| Formula | Symmetry | Case | Theory | Result | measured |
|---|---|---|---|---|---|
| otavite (CdCO3) | R-3c | - | PBEsol | elastic stiffness constant C$_{13}$ 78.92 GPa; elastic stiffness constant C$_{33}$ 101.7 GPa; elastic stiffness constant C$_{44}$ 34.93 GPa; isotropic Poisson ratio (VRH) 0.347; polycrystalline longitudinal sound velocity 5.485 km s⁻¹; transverse wave speed c$_{T}$ in a polycrystalline solid 2.652 km s⁻¹ | - |
| B4 ZnO | - | -2.25% biaxial strain in the (0001) plane | PBEsol | elastic stiffness constant C$_{13}$ 126.3 GPa; elastic stiffness constant C$_{33}$ 263.5 GPa; elastic stiffness constant C$_{44}$ 30.96 GPa; E$_{strain}$ 9.203 meV/atom; average in-plane stress (σ$_{xx}$ + σ$_{yy}$)/2 (tensile > 0) -4.879 GPa; isotropic Poisson ratio (VRH) 0.392 | unstrained ZnO (P63mc): C33 211 GPa, Poisson's ratio 0.34; unstrained ZnO (wurtzite, P63mc): C13 104.2 GPa; unstrained ZnO (zincite, P63mc): C44 44.1 GPa (single crystal, 298 K) |
| hexagonal VB$_{2}$ | - | - | r2SCAN | elastic stiffness constant C$_{13}$ 123.1 GPa; elastic stiffness constant C$_{33}$ 515.0 GPa; elastic stiffness constant C$_{44}$ 235.9 GPa; unscreened plasma energy averaged over polarisation directions 6.152 eV; basal-plane Drude plasma energy ħω_p 5.795 eV; c-axis Drude plasma frequency 6.809 eV | - |
| TiSiC$_{2}$ | P3m1, no. 156 | - | PBEsol | elastic stiffness constant C$_{13}$ 135.9 GPa; elastic stiffness constant C$_{33}$ 192.0 GPa; elastic stiffness constant C$_{44}$ 70.88 GPa; isotropic Poisson ratio (VRH) 0.311; polycrystalline longitudinal sound velocity 8.868 km s⁻¹; transverse wave speed c$_{T}$ in a polycrystalline solid 4.646 km s⁻¹ | - |